orthorhombic InNaSTe [I2₁2₁2₁] by DFT-PBEsol → hole mass (harmonic mean over directions) 0.442 m_e